Computed values

With DFT-PBEsol, we obtain for Pb substituting for Sb in Mo5Sb4 [I4/m] (1 in 12) a substitution energy of 0.94 eV.